Task: estimate the DFT (PBEsol) result for a Sc3ZnAl3Si2(10-10) slab (space group P-62m) (11.6 Å thin film).
Answer: surface formation energy 1.5 J/m^2